Computed values

Calculations on C3H9Br2ITe (C2/c) with GGA-PBEsol yield an atomic volume of 16.9 A^3/atom.
With GGA-PBEsol, we obtain for Ga2Al4AsBi5 (P3m1) (+1% biaxial strain in the (11-20) plane) an atomic volume of 30.7 A^3/atom.
With PET-MAD-S 1.6 (machine-learned potential), we obtain for Cd3Au2Sc2 (R-3m) an atomic volume of 20.6 A^3/atom.
Calculations on NbCo2NiSi5 (P3m1) with PET-MAD-S 1.6 (machine-learned potential) yield an atomic volume of 13.4 A^3/atom.